DFT results

Q: What does ωB97M-V//r2SCAN+rVV10 give for the reaction N-H* + Ru(tmm)(CO)3 → N-Ru(CO)3(tmm·H)* (Ru(tmm)(CO)3 = tricarbonyl(trimethylenemethane)ruthenium) at a full inhibitor layer of pivalic acid (bound by tBuCOOH + NH2* → C5H9O2* + NH3; 3.4 per nm²), less one molecule per cell, on a-Si3N4 with 4.3 NH2/nm² and 4.3 NH/nm² (in-plane cell area 1.16 nm²) (remark: not checked against measurements; from a constrained structure, not a true saddle; its edge-sharing tetrahedra may be unusually reactive; one patch of a glass that a learned potential made; the slab has a lower form)?
A: The ΔE‡ relative to the separated reactants is 1.21 eV, the activation energy Ea referenced to the adsorbed state is 2.03 eV and the ETS(inhibited) − ETS(uninhibited), each at its best site is 0.66 eV.

Q: What does r2SCAN give for carbon [Fd-3m] (relaxed [111] tensile loading at a fixed hydrostatic pressure of −2 GPa, stress and strain measured from equilibrium at that pressure)?
A: The [1-10] lateral strain at a longitudinal tensile strain of 1% is 0.0 %, the [1-10] lateral strain at a longitudinal tensile strain of 2.5% is -0.1 %, the [1-10] lateral strain at a longitudinal tensile strain of 5% is -0.2 %, the [1-10] lateral strain at a longitudinal tensile strain of 7.5% is -0.3 %, the [1-10] lateral strain at a longitudinal tensile strain of 10% is -0.3 % and the [1-10] lateral strain at a longitudinal tensile strain of 12.5% is -0.5 %.

Q: What does transition-state theory on optB88-vdW//r2SCAN+rVV10 give for the reaction C2F3O2* → C2F3O* + O* at a full inhibitor layer of CF3COOH (bound by CF3COOH → C2O2F3* + ½ H2; 6.1 per nm²) on clean (111) facet of Cu (in-plane cell area 1.48 nm²) (remark: r2SCAN+rVV10 missed its lab check on layers' densities and losses; faster ways of decomposing weren't searched; other bonds change too; the product can fall back, so it assumes a further step that takes 1 s; the products may lie far above their lowest places)?
A: The log10 of the net rate per site in s⁻¹ at 150 °C, ignoring competing reactions is -23.3, the log10 of the net rate per site in s⁻¹ at 250 °C, ignoring competing reactions is -18.9, the log10 of the net rate per site in s⁻¹ at 350 °C, ignoring competing reactions is -15.8 and the log10 of the net rate per site in s⁻¹ at 450 °C, ignoring competing reactions is -13.7.

Q: What does r2SCAN on r2SCAN+rVV10 geometries give for a surface C atom (bonded to 3 H, and to C of the adsorbate; 1.1 Å above the adsorbate-free surface's top heavy atom) beside reacted HCOOH (turned into C2H5O2 (with CH3 from the slab, on Si)) on CH3-terminated amorphous SiO2 (4.1 Si-CH3 nm⁻²) (θ = 0.69 nm⁻²) (remark: one small patch, and a learned potential made the glass; other products may be lower)?
A: The ground-state QTAIM charge of C is -0.03 e and the atoms-in-molecules (AIM) charge on C with the core vacancy present and its charge counted is -1.10 e.

Q: What does r2SCAN give for B trapped at a vacancy in Al [Fm-3m] (vacancies in equilibrium, under 1 bar each of B2H6 and H2, if no compound forms) (remark: not checked against measurements)?
A: The base-10 logarithm of the solid solubility of boron at 100 °C in atoms per matrix atom is -21.5, the base-10 logarithm of the solid solubility of boron at 400 °C in atoms per matrix atom is -9.1 and the base-10 logarithm of the solid solubility of boron at 800 °C in atoms per matrix atom is -3.3.

Q: What does HSE06 on r2SCAN geometries give for an In atom (bonded to 6 O; 3.10 Å from the defect) at interstitial H (charge -1; as a hydroxyl; nearest metals In at 2.5 Å, Ga at 2.6 Å, In at 2.8 Å, In at 2.8 Å and Zn at 2.9 Å) in InGaZnO4 (amorphous, low density, 5.53 g/cm³) (remark: such values missed their lab check, which had only other elements; a learned potential made the glass; it may ionize in a larger cell; metals trap two of the electrons, and in HSE06 such forms are almost never as stable as charge +1)?
A: The ¹¹⁵In quadrupolar coupling constant C_Q is -105 MHz.

Q: What does transition-state theory with Eckart tunneling on ωB97M-V//ωB97X-D3(BJ) (ωB97X-V for some structures) give for the gas-phase oxygen transfer Ru(PhEt) + N2O → RuO(PhEt) + N2 (PhEt: ethylbenzene) (remark: this method missed its lab check on rates; a lower saddle may exist; needs a change of spin, so may be far slower; overstated, as the saddle lies below the reactants)?
A: The log10 k_HPL (triplet pathway, T = 100 °C, k in cm³/molecule/s) is -12.9, the log10 k_HPL (triplet pathway, T = 200 °C, k in cm³/molecule/s) is -13.2, the log10 k_HPL (triplet pathway, T = 300 °C, k in cm³/molecule/s) is -13.4 and the log10 k_HPL (triplet pathway, T = 400 °C, k in cm³/molecule/s) is -13.5.

Task: estimate the r2SCAN result for interstitial Ta in diamond cubic Si [Fd-3m] (net spin 3 μB at charge +2 and 2 μB at charge +1) (remark: the spin is unsure; such values missed their lab check).
Answer: emission linewidth at 0 K for electron capture by the +2 charge state 0.10 eV

Q: What does r2SCAN+rVV10//rev-vdW-DF2 give for the reaction CH2CHC(O)CCHC* → CHCHC(O)CCHC* + H* on Mo(110) (remark: not checked against measurements)?
A: The reaction energy for separately adsorbed reactants and products is -0.62 eV.

Task: estimate the r2SCAN result for V_O near the a-Al2O3/a-SiO2 interface (2-coordinated site (all Al) in amorphous Al2O3, 1.2 Å away from interface 2) (remark: one site in one model; a metastable level in HSE06; includes a wider rearrangement of the stack; not converged with the cell's size; a lower structure may be missing; the same calculation in HSE06 missed its lab check).
Answer: (+2/+1) charge transition level above the VBM of amorphous Al2O3 2.13 eV

Q: What does r2SCAN give for an O atom (bonded to 3 In and 1 Zn; 3.85 Å from the defect) at an O vacancy holding one H (charge +1; as H on metal; the missing O was bonded to 3 In and 1 Zn; nearest metals Zn at 2.1 Å, In at 2.1 Å, In at 2.6 Å, In at 3.1 Å and In at 3.2 Å) in amorphous indium zinc oxide with an atomic In:Zn ratio of 1:2 (remark: not checked against measurements; a learned potential made the glass; without the cell's charged background, about 0.2 eV higher per unit of positive charge; with the core hole its sign may differ)?
A: The O 1s binding energy shift without final-state effects, relative to the O average in the defect-free film is -0.17 eV and the O 1s binding energy shift in the initial-state approximation, relative to the same atom without the defect is 0.03 eV.

Task: estimate the r2SCAN result for an O atom (bonded to 4 In; to 3 In without the defect; 2.70 Å from the defect) at interstitial H (charge -1; as H on metal; nearest metals In at 1.8 Å, In at 2.2 Å, In at 2.5 Å, In at 3.0 Å and In at 3.1 Å) in amorphous In-Ga oxide (In:Ga = 3:1) (remark: not checked against measurements; a learned potential made the glass; usually not the lowest form at this charge; without the cell's charged background, about 0.2 eV higher per unit of positive charge; with the core hole its sign may differ).
Answer: O 1s binding energy shift without final-state effects, relative to the O average in the defect-free film -0.09 eV and O 1s binding energy shift in the initial-state approximation, relative to the same atom without the defect -0.05 eV

Task: estimate the RPBE//rev-vdW-DF2 result for CH3C(C)CHC(C)CH3 adsorbed on Ru(0001) precovered with 3.9 N per nm² (1.02 nm² cell) (remark: the same calculation in rev-vdW-DF2 missed its lab check on clean surfaces; the layer rearranges into a higher form than its reference, and a lower one may exist; the search may have missed a lower arrangement of the layer).
Answer: ΔEf [CH4(g)/H2(g) reference] 8.19 eV and ΔΔE_ads vs. clean surface (positive = weaker binding) 1.05 eV

Task: estimate the DD-RSH-CAM result for Al_i in In4AsP3 [P-43m] (ordered phase of the alloy) (remark: a lower state may be missing; this method missed its lab check).
Answer: trap level Et − Ev (2+/3+) 0.71 eV, trap depth Ec − Et (2+/3+) 0.46 eV, trap level Et − Ev (+/2+) 1.06 eV and trap depth Ec − Et (+/2+) 0.12 eV

Q: What does ωB97M-V//ωB97X-D3(BJ) give for the gas-phase dissociative ionization e⁻ + AlH2Et → AlHEt + H⁺ + 2 e⁻ (remark: not checked against measurements)?
A: The thermodynamic threshold energy at 0 K is 17.11 eV.

Q: What does one-shot HSE06 on r2SCAN+rVV10 orbitals and geometries give for a slab model of the monoclinic HfO2 (110) surface (P21/c, free-standing, 8 cation layers) (3 NH3(ads) per side per cell, cell area 38 Å²) (remark: not checked against measurements; some molecules are loosely bound and turn easily; sensitive to the arrangement of H; the k-mesh can miss a band edge)?
A: The electron affinity (EA) based on the bulk conduction band edge, averaged over the top and bottom surfaces is 0.47 eV.

Q: What does r2SCAN+rVV10 give for Pca2₁ HfO2 with an uncompensated oxygen-vacancy concentration of 1.56% of the O sublattice (Hf32O63 cell, single-domain (111) film at 0% equibiaxial strain, index 1 for the long axis and 3 for the direction of polarization with respect to fluorite)?
A: The clamped-ion contribution to the piezoelectric constant e33 is 0.63 C/m2, the internal-relaxation part of the piezoelectric stress coefficient e33 is -2.14 C/m2 and the C33 (clamped-ion) is 447 GPa.

Task: estimate the PBEsol on r2SCAN geometries result for Mo_W at the (112) CTB in tungsten [Im-3m] (remark: not checked against measurements).
Answer: ΔE_seg (site adjacent to the fault plane, nearest position, negative = segregation favored) -0.003 eV and minimum segregation energy among sites near the fault, negative if attractive -0.041 eV

Task: estimate the r2SCAN+rVV10//rev-vdW-DF2 result for conversion of surface-bound cyclo[CH(O)CHCH2CHCHCH] to cyclo[CCH(O)CHCH2CHCH] by O adatoms, with OH* as co-product, on Ir(211) (remark: the same calculation in rev-vdW-DF2 missed its lab check).
Answer: energy barrier measured from the isolated adsorbed reactants 1.74 eV

Q: What does PBE0-D3(BJ)/SMD//B3LYP-D4 give for Si(OH)2F–OSiH3 + H2O (aqueous Si–O cleavage assisted by H2SO4, SiO2 cluster model) (3 additional explicit water molecules, 1 M preassociated etchant, associative pathway) (remark: this method missed its lab check; the change with temperature is unreliable)?
A: The log10 of the Eyring rate constant per bond (s⁻¹) at 80 °C and 1 M preassociated etchant is 1.3 and the log10 of the Eyring rate constant per bond (s⁻¹) at 160 °C and 1 M preassociated etchant is 1.5.

Q: What does r2SCAN+rVV10 give for a free-standing (111) film of 3 cation layers cut from polar orthorhombic (Pca21) Hf0.5Zr0.5O2 (polar axis c, Hf and Zr in alternate planes, 1×2 cell, with 1 × (O²⁻ added on the positive face and O²⁻ taken off on the negative face) per 91 Å² cell) (remark: not checked against measurements; the k-mesh can miss a band edge)?
A: The E_vac − E_CBM(bulk) at the positive polar face is 2.77 eV and the electron affinity (EA) based on the bulk conduction band edge, on the face with negative polarisation charge is 2.61 eV.

Task: estimate the HSE06 on r2SCAN+rVV10 geometries result for Sc/P co-substituted rutile TiO2 (1 Sc and 1 P per 8 f.u., each replacing one Ti) (lowest-energy config. found, stress = 0, SG Cm) (remark: not checked against measurements).
Answer: calculated band gap Eg 3.65 eV

Task: estimate the rev-vdW-DF2 result for Al(N(CH3)2)Cl2 adsorbed on Al-terminated θ-CuAl2(001) (remark: this method missed its lab check on binding energies).
Answer: harmonic ΔG_ads at 200 °C, 10 Pa -0.86 eV, harmonic ΔG_ads at 300 °C, 10 Pa -0.57 eV and harmonic ΔG_ads at 400 °C, 10 Pa -0.29 eV

Task: estimate the LAK + Landauer transport result for the Rh(fcc)/Ta(bcc, 4 ML)/Rh(fcc) stack in the (111)/(110)/(111) orientation (written from the bottom layer up, lattice-matched with 11:9:11 surface cells, strains up to 0.4%, close-packed rows misoriented by 5° at the lower interface and 5° at the upper, upper lead in the same crystal orientation as the lower) (remark: the same calculation in r2SCAN missed its lab check on sharp joins of pure metals; an idealized interface).
Answer: AR 1.57 fΩ m², average reflection probability R 77.8 % and Landauer conductance divided by cross-sectional area 0.4942 ×10¹⁵ S/m²